crystal; system; theory; remark; result
gaseous CHF2CN; name: difluoroacetonitrile; ωB97M-V//ωB97X-D3(BJ); "not checked against measurements; the ion is at best metastable; a dipole-bound anion wouldn't show in this basis"; adiabatic electron affinity EA_ad (pronounced bond stretching in the anion) -0.18 eV
gaseous CH2Ph; name: benzyl radical; r2SCAN-D4//ωB97X-D3(BJ); this method's mean absolute error is over its lab check's limit; EA_adiab 0.79 eV
gaseous B(SMe)3; name: tris(methanethiolato)borane; B2GP-PLYP-D3(BJ)//ωB97X-D3(BJ); "not checked against measurements; the ion is at best metastable"; "EA_adiab -0.36 eV; anion VDE 0.78 eV"
gaseous TaH2; name: tantalum dihydride; B2GP-PLYP-D3(BJ)//ωB97X-D3(BJ); "not checked against measurements; a ground state's spin is unsure; spin-contaminated"; EA_adiab 0.82 eV